{"formula": "the reaction H2O2* → 2 OH* on Mo(110) precovered with 2.3 (EtCp) per nm²", "case": "1.75 nm² cell", "xc": "RPBE//rev-vdW-DF2", "remark": "any barrier to entering the layer is left out; no saddle, as the path falls straight to the products", "barrier along the proposed path, relative to the gas-phase reactant [eV]": 0.42}
{"formula": "O3(a) → O2(a) + O(a) on the Ru(0001) surface with a preadsorbed oxygen density of 9.8 atoms/nm²", "case": "1.02 nm² cell", "xc": "rev-vdW-DF2", "remark": "this method missed its lab check on clean surfaces' barriers; any barrier to entering the layer is left out; no saddle was found on the path", "barrier along the proposed path, relative to the gas-phase reactant [eV]": -2.65}
{"formula": "the reaction Ti(N(CH3)2)4* → Ti(N(CH3)2)3* + N(CH3)2* on Si/Ti-terminated C54-TiSi2(131) (axes a < b < c)", "xc": "RPBE//rev-vdW-DF2", "remark": "no saddle, as the path falls straight to the products; the top lies below the separated reactants or products", "barrier along the proposed path, relative to the gas-phase reactant [eV]": -0.13}
{"formula": "surface reaction Si2H6* → SiH3SiH2* + H* on silicon-terminated TaSi2(10-12) precovered with 7.9 CH3O/nm²", "case": "1.53 nm² cell", "xc": "RPBE//rev-vdW-DF2", "remark": "the layer has a lower arrangement that the search missed; the surface itself rearranges; counts from the reactant's rearranged layer; the top may be too high, as its layer is in a higher form than the reactant's; the search may have missed a lower arrangement of the layer; may include a further rebuilding of the surface; the barrier may be far too high, as the top wasn't joined to the reactant; any barrier to entering the layer is left out; no saddle, as the path falls straight to the products", "barrier along the proposed path, relative to the gas-phase reactant [eV]": 1.32}